Computed values

GGA-PBEsol run on hexagonal CuBe₄AlO₆ in P6₃/mmc finished: shear modulus = 122 GPa, modulus of elasticity in tension = 305 GPa
r²SCAN run on triclinic Na₃GaO(O₂)₂ in P1̄ finished: shear modulus = 20 GPa, modulus of elasticity in tension = 52 GPa
r²SCAN run on hexagonal Ti₄InC₃ in P6₃/mmc finished: shear modulus = 135 GPa, modulus of elasticity in tension = 323 GPa
r²SCAN run on CaYSi2 in Amm2 finished: shear modulus = 55 GPa, modulus of elasticity in tension = 132 GPa